neutral aqueous hydrolysis of Si(OSiH$_3$)$_2$(OH)–OH (a cluster mimicking SiO$_2$) at the Si–O bond, neat H₂O, 3 added explicit H₂O, associative route other than the lowest-lying one located; ωB97M-V/SMD//B3LYP-D4 (remark: this method missed its lab check); Gibbs free energy barrier at 25 °C (largest rise from the reactants or any preceding minimum): 89.9 kJ/mol
silicon-germanium bond oxidation by an aqueous etchant of H$_2$O$_2$ plus HF in the SiH$_3$-GeH$_3$ cluster used to model SiGe, 3 extra explicit water molecules, etchant 1 M with components pre-complexed, non-lowest alternative, concerted one-step oxidation; PBE0-D3(BJ)/SMD//B3LYP-D4 (remark: this method missed its lab check; ωB97M-V's barriers for Ge and SiGe are far above those from measured etch rates); Gibbs free energy barrier at 25 °C (largest rise from the reactants or any preceding minimum): 119.3 kJ/mol
reaction of HF with SiF$_3$–OSiH$_3$ (model compound for SiO$_2$) that cleaves the Si–O linkage in aqueous solution, associative pathway, 6 additional explicit waters, etchant concentration 1 mol/L; PBE0-D3(BJ)/SMD//B3LYP-D4 (remark: this method missed its lab check; rough, as its top isn't a saddle); Gibbs free energy barrier at 25 °C (largest rise from the reactants or any preceding minimum): 34.6 kJ/mol; log10 of the per-bond transition state theory rate in s⁻¹ at 25 °C in 1 M etchant: 6.7
B-O bond-breaking reaction in wet etching of borosilicate glass (modeled as a B(OH)$_2$-OSi(OH)$_3$ cluster) by aqueous HF, 1 extra explicit H2O, etchant concentration 1 mol/L, stepwise via adduct; ωB97M-V/C-PCM//B3LYP-D4 (remark: this method missed its lab check); Gibbs free energy barrier at 25 °C (largest rise from the reactants or any preceding minimum): 76.9 kJ/mol; log10 of the per-bond transition state theory rate in s⁻¹ at 25 °C in 1 M etchant: -0.7
HF$_2$⁻-induced splitting of Ge(OH)$_3$-OGe(OH)$_3$ (GeO$_2$ model cluster) at its Ge–O bond under aqueous conditions, no extra explicit H2O, [etchant] = 1 M, associative mechanism; LC-ωPBE-D3(BJ)/SMD//B3LYP-D4 (remark: this method missed its lab check; the vibrations don't confirm a saddle; with so few waters the barrier may be far off); Gibbs free energy barrier at 25 °C (largest rise from the reactants or any preceding minimum): 33.8 kJ/mol; log10 of the per-bond transition state theory rate in s⁻¹ at 25 °C in 1 M etchant: 6.9
OH⁻-induced splitting of GeH$_2$(OH)-SeGeH$_3$ (GeSe model cluster) at its Ge–Se bond under aqueous conditions, 1 M etchant, +3 explicit H2O, direct reaction, no adduct formed; r2SCAN-D4/SMD//B3LYP-D4 (remark: this method missed its lab check); Gibbs free energy barrier at 25 °C (largest rise from the reactants or any preceding minimum): 32.6 kJ/mol; log10 of the per-bond transition state theory rate in s⁻¹ at 25 °C in 1 M etchant: 7.1
aqueous cleavage of the Si-O bond of Si(OSiH3)2(O⁻)-OSiH3 (a cluster model of SiO2 in an alkali) by HF2⁻, associative pathway, 3 additional explicit waters, etchant concentration 1 mol/L; r2SCAN-D4/SMD//B3LYP-D4 (remark: this method missed its lab check; continuum solvation is poor at so high a charge); Gibbs free energy barrier at 25 °C (largest rise from the reactants or any preceding minimum): 45.8 kJ/mol; log10 of the per-bond transition state theory rate in s⁻¹ at 25 °C in 1 M etchant: 4.8
rupture of the Si–N bond of Si(NHSiH$_3$)(NH$_2$)$_2$-NHSiH$_3$ (a molecular model of silicon nitride) by the OH⁻ anion together with the N(CH$_3$)$_4$⁺ cation in water, associative route in 1 M pre-associated etchant with 3 extra explicit solvent waters, an alternative to the lowest-lying route located; PBE0-D3(BJ)/SMD//B3LYP-D4 (remark: this method missed its lab check; ωB97M-V's Si-N barriers are far below those from measured etch rates); Gibbs free energy barrier at 25 °C (largest rise from the reactants or any preceding minimum): 51.7 kJ/mol
cleavage of the Al–P bond by HCl in water for the AlCl2(H2O)-PH2 cluster model of AlP, 1 M pre-complexed etchant, +3 explicit H2O, new metal-ligand bond forms first; ωB97M-V/SMD//B3LYP-D4 (remark: this method missed its lab check; the metal has fewer neighbors than in many solids, so may react far more easily than its film; the metal may hold too few waters; ωB97M-V's barriers on metals are below measured ones); Gibbs free energy barrier at 25 °C (largest rise from the reactants or any preceding minimum): 52.4 kJ/mol; common logarithm of the transition-state theory (TST) rate per bond per second with 1 molar pre-associated etchant at 25 °C: 3.6
the aqueous cleavage of the Si-O bond of Si(OH)F2-OSi(OH)3 (a cluster model of SiO2) by H2F3⁻, 3 further explicit waters, etchant at 1 mol/L, associative path; ωB97M-V/C-PCM//B3LYP-D4 (remark: this method missed its lab check); Gibbs free energy barrier at 25 °C (largest rise from the reactants or any preceding minimum): 30.9 kJ/mol; log10 of the per-bond transition state theory rate in s⁻¹ at 25 °C in 1 M etchant: 7.4
Si–O bond cleavage in Si(OH)$_3$-OH by F⁻ in aqueous solution, no extra explicit H2O, [etchant] = 1 M, associative mechanism; DLPNO-CCSD(T)/CBS//B3LYP-D4 plus ωB97M-V/SMD solvation (remark: this method missed its lab check; with so few waters the barrier may be far off); Gibbs free energy barrier at 25 °C (largest rise from the reactants or any preceding minimum): 62.3 kJ/mol; log10 of the per-bond transition state theory rate in s⁻¹ at 25 °C in 1 M etchant: 1.9
aqueous cleavage of the Si-O bond of Si(OH)2-O in the ring Si(OH)2O(SiH2O) (a cluster model of strained SiO2) by two HF, 3 more waters included explicitly, 1 mol dm⁻³ etchant with its components already associated, proceeds associatively; DLPNO-CCSD(T)/CBS//B3LYP-D4 plus ωB97M-V/SMD solvation (remark: this method missed its lab check); Gibbs free energy barrier at 25 °C (largest rise from the reactants or any preceding minimum): 42.0 kJ/mol; common logarithm of the transition-state theory (TST) rate per bond per second with 1 molar pre-associated etchant at 25 °C: 5.4